Calculated properties

clean W(110) surface, tetrakis(ethylmethylamido)hafnium adsorbed on a full inhibitor layer of bis(dimethylamino)dimethylsilane (bound by SiMe2(NMe2)2 → SiC4H12N* + C2H6N*; 1.3 per nm²), 1.48 nm² cell, gas at 10 Pa; transition-state theory on optB88-vdW//r2SCAN+rVV10 (remark: not checked against measurements; with estimated vibrations); log10 θ_mol,eq (fractional, non-reactive) at 250 °C: -7.2
amorphous HfO2 with 6.7 OH per 100 Å² of surface, bis(2,4-dimethylpentadienyl)ruthenium adsorbed, 1.19 nm² cell, gas at 10 Pa; transition-state theory on optB88-vdW//r2SCAN+rVV10 (remark: not checked against measurements; one patch of a glass that a learned potential made); log10 θ_mol,eq (fractional, non-reactive) at 250 °C: -0.2
bare Co(0001), MoO2Cl2 adsorbed on a full inhibitor layer of acetic acid (bound by AcOH → C2H3O2* + ½ H2; 6.8 per nm²), less one molecule per cell,, 1.47 nm² cell, gas at 10 Pa; transition-state theory on rev-vdW-DF2//r2SCAN+rVV10 (remark: not checked against measurements; the inhibitors move aside, over an unknown barrier; with estimated vibrations); log10 θ_mol,eq (fractional, non-reactive) at 400 °C: -4.7
amorphous Ta2O5 with 4.7 OH per 100 Å² of surface, tricarbonyl(trimethylenemethane)ruthenium adsorbed, 1.27 nm² cell, gas at 10 Pa; transition-state theory on HSE06-D3(BJ)//r2SCAN+rVV10 (remark: not checked against measurements; one patch of a glass that a learned potential made; the slab has a lower form); log10 θ_mol,eq (fractional, non-reactive) at 250 °C: -3.6
amorphous SiO2 with 4.1 OH per 100 Å² of surface, (cyclopentadienyl)trimethoxohafnium adsorbed on a full inhibitor layer of acetic acid (bound by AcOH + OH* → C2H3O2* + H2O; 3.4 per nm²), less one molecule per cell,, 1.45 nm² cell, gas at 10 Pa; transition-state theory on r2SCAN+rVV10 (remark: not checked against measurements; one patch of a glass that a learned potential made; the slab has a lower form; with estimated vibrations); log10 θ_mol,eq (fractional, non-reactive) at 250 °C: -7.0
clean Cu(111) surface, trimethylaluminium adsorbed on a full inhibitor layer of acetic acid (bound by AcOH → C2H3O2* + ½ H2; 6.7 per nm²), less one molecule per cell,, 1.48 nm² cell, gas at 10 Pa; transition-state theory on rev-vdW-DF2//r2SCAN+rVV10 (remark: not checked against measurements; the inhibitors move aside, over an unknown barrier; with estimated vibrations); log10 θ_mol,eq (fractional, non-reactive) at 250 °C: -5.3
clean TiN(100), HfCl4 adsorbed on a full inhibitor layer of aniline (bound by aniline → C6H6N* + ½ H2; 4.5 per nm²), less one molecule per cell,, 1.78 nm² cell, gas at 10 Pa; transition-state theory on optB88-vdW//r2SCAN+rVV10 (remark: not checked against measurements; with estimated vibrations); log10 θ_mol,eq (fractional, non-reactive) at 250 °C: -6.7
bare C54-TiSi2(001), HfCl4 adsorbed, 1.57 nm² cell, gas at 10 Pa; transition-state theory on optB88-vdW//r2SCAN+rVV10 (remark: not checked against measurements; the slab has a lower form); log10 θ_mol,eq (fractional, non-reactive) at 250 °C: 0.0
amorphous InGaZnO4 with 6.9 OH per 100 Å² of surface, MoO2Cl2 adsorbed on a full inhibitor layer of (dimethylamino)trimethylsilane (bound by SiMe3(NMe2) + H* → SiC3H9* + C2H7N; 3.4 per nm²), 1.16 nm² cell, gas at 10 Pa; transition-state theory on r2SCAN+rVV10 (remark: not checked against measurements; one patch of a glass that a learned potential made; the slab has a lower form; with estimated vibrations); log10 θ_mol,eq (fractional, non-reactive) at 400 °C: -10.9
amorphous TiO2 with 4.1 OH per 100 Å² of surface, tetrakis(dimethylamido)titanium adsorbed on a full inhibitor layer of aniline (bound by aniline + OH* → C6H6N* + H2O; 2.7 per nm²), 1.46 nm² cell, gas at 10 Pa; transition-state theory on HSE06-D3(BJ)//r2SCAN+rVV10 (remark: not checked against measurements; it binds more strongly between the inhibitors; one patch of a glass that a learned potential made; rates may be too high at low temperature; with estimated vibrations); log10 θ_mol,eq (fractional, non-reactive) at 250 °C: -3.1
hydroxylated monoclinic ZrO2 (-111) surface with a bridging OH density of 4.5 nm⁻², H2O adsorbed on a full inhibitor layer of butanethiol (bound by BuSH + OH* → C4H9S* + H2O; 3.0 per nm²), 1.33 nm² cell, gas at 10 Pa; transition-state theory on optB88-vdW//r2SCAN+rVV10 (remark: r2SCAN+rVV10 missed its lab check on layers' densities and losses); log10 θ_mol,eq (fractional, non-reactive) at 250 °C: -4.3
clean Ru(0001) surface, trichloro(cyclopentadienyl)hafnium adsorbed on a full inhibitor layer of bis(dimethylamino)dimethylsilane (bound by SiMe2(NMe2)2 → SiC6H17N2* + ½ H2; 1.9 per nm²), 1.57 nm² cell, gas at 10 Pa; transition-state theory on optB88-vdW//r2SCAN+rVV10 (remark: not checked against measurements; with estimated vibrations); log10 θ_mol,eq (fractional, non-reactive) at 250 °C: -7.6
Cu2O(100) with 5.6 bridging OH per nm² (a model of copper's native oxide), bis(ethylcyclopentadienyl)ruthenium adsorbed on a full inhibitor layer of butanethiol (bound by BuSH + OH* → C4H9S* + H2O; 5.6 per nm²), less one molecule per cell,, 1.43 nm² cell, gas at 10 Pa; transition-state theory on optB88-vdW//r2SCAN+rVV10 (remark: not checked against measurements; with estimated vibrations); log10 θ_mol,eq (fractional, non-reactive) at 250 °C: -6.1
amorphous Si3N4 with 4.3 NH2 and 4.3 NH per nm², SnCl4 adsorbed, 1.16 nm² cell, gas at 10 Pa; transition-state theory on r2SCAN+rVV10 (remark: not checked against measurements; one patch of a glass that a learned potential made; the slab has a lower form); log10 θ_mol,eq (fractional, non-reactive) at 250 °C: -0.1
amorphous Al2O3 with 7.2 OH per 100 Å² of surface, H2 adsorbed on a full inhibitor layer of pyrrole (bound by pyrrole + OH* → C4H4N* + H2O; 2.7 per nm²), 1.11 nm² cell, gas at 10 Pa; transition-state theory on optB88-vdW//r2SCAN+rVV10 (remark: r2SCAN+rVV10 missed its lab check on layers' densities and losses; one patch of a glass that a learned potential made; the slab has a lower form); log10 θ_mol,eq (fractional, non-reactive) at 250 °C: -8.1
amorphous WO3 with 4.1 OH/nm² (model of the native oxide on W), tetrakis(dimethylamido)hafnium adsorbed on a full inhibitor layer of (dimethylamino)trimethylsilane (bound by SiMe3(NMe2) + H* → SiC3H9* + C2H7N; 2.7 per nm²), 1.46 nm² cell, gas at 10 Pa; transition-state theory on r2SCAN+rVV10 (remark: not checked against measurements; one patch of a glass that a learned potential made; with estimated vibrations); log10 θ_mol,eq (fractional, non-reactive) at 250 °C: -9.6